DFT results

formula; case; theory; Al-C bond length (min) [Å]; longest Al-C bond distance [Å]; bond distance R(Al–Cl) [Å]; adsorbate–surface Al–O bond length [Å]; height above the topmost non-hydrogen atom of the adsorbate-free surface [Å]
α-quartz SiO2(10-10) carrying 7.6 nm⁻² of vicinal silanols; Al atom (bonded to 2 C and Cl, and to O of the surface) of intact adsorbed AlMe2Cl, coverage 0.76 × 10¹⁴ cm⁻²; r2SCAN+rVV10; 1.95; 1.96; 2.20; 1.92; 1.8